Calculated properties

Task: estimate the DFT (r2SCAN) result for Pb2ZrTiO6 (P4mm).
Answer: holes' least distance to the next band, among the states near their edge 0.00 eV, hole mass in the lightest direction 0.49 mₑ, hole mass in the heaviest direction 1.18 mₑ, distance from the holes' edge to the other spin's 0.00 eV and holes' distance to the next band at their edge 0.00 eV

Task: estimate the DFT (r2SCAN) result for CsV4S8 (C2).
Answer: holes' least distance to the next band, among the states near their edge 0.08 eV, hole mass in the lightest direction 1.36 mₑ, distance from the holes' edge to the other spin's 0.00 eV and holes' distance to the next band at their edge 0.31 eV